Calculated properties

With HSE06 hybrid DFT, we obtain for Ti on B's site in cubic BAs (F-43m) (charge -1, 2 unpaired electrons, Ti relaxed off the site, like an interstitial beside a vacancy) (remark: from a small supercell, whose images affect the defect strongly) a d(Ti–As) for the 7th closest As atom among the neighbours of Ti and of its initial site of 3.90 Å and a Ti–As stretching force constant for the 7th nearest As among the neighbors of Ti and of its initial site of 0.4 eV/Å².